Computed values

PbSiCSn in Pmn21 was studied in PBEsol, where its a-axis lattice constant equals 3.179 Å, its lattice parameter b equals 9.484 Å, its unit-cell edge length c equals 5.281 Å, its crystallographic density D<sub>x</sub> equals 7.635 g/cm3, its mean nearest-neighbour (NN) spacing equals 2.281 Å and its avg. distance from Pb to its 8 NNs equals 3.197 Å.
Within LDA, bulk Janus 3R-MoSSe is found to have an effective mass of electrons of 0.54 mₑ.
Within PBEsol, trigonal tantalum vanadium carbide TaVC in P3m1, No. 156 (remark: doubtful: it includes the strain energy of another functional's geometry) is found to have a ΔH<sub>f</sub> of -0.55 eV/atom.
A sheet of WSeTe (two layers, turned 180°, Se over Te) was studied in HSE06@PBE (remark: doubtful), where its E<sub>vac</sub> − E<sub>VBM</sub> equals 4.19 eV.
MoWO6 in P4mm (1 + 1 superlattice) was studied in PBEsol, where its calculated E<sub>g</sub> equals 0.17 eV.
orthorhombic zinc mercury sulfide ZnHgS<sub>2</sub> in Pmn2<sub>1</sub>, No. 31 was studied in PET-MAD-S 1.6 (machine-learned potential), where its bulk modulus B<sub>0</sub> equals 63 GPa.
Within PET-OMat-S (machine-learned potential), tetragonal ZrHfGeSiS<sub>2</sub> in P-4m2, No. 115 (2 + 2 superlattice) is found to have an elastic modulus C<sub>44</sub> of 78.44 GPa.
A sheet of MgCl2 (two layers, parallel, Cl over Cl) was studied in PBE+D4, where its binding energy per unit area between the two layers equals 0.104 J/m².
trigonal Bi<sub>2</sub>SnInCu<sub>2</sub>Pd<sub>2</sub> in P3m1, No. 156 (2 + 2 superlattice) was studied in optB88-vdW, where its volume equals 22.1 A^3/atom.
A sheet of WTe2 (two layers, parallel, Te over Te) was studied in LDA, where its electron affinity equals 3.17 eV.
Within PBEsol, monoclinic scandium niobium vanadium silicide Sc<sub>2</sub>NbVSi<sub>4</sub> in Pm, No. 6 (1 + 1 superlattice) (remark: doubtful: it includes the strain energy of another functional's geometry) is found to have a ΔH<sub>f</sub> of -0.72 eV/atom.
Within PET-OMat-S (machine-learned potential), In2AlGaN2As2 in Pmm2 (1 + 1 superlattice) is found to have a volume of 19.1 A^3/atom.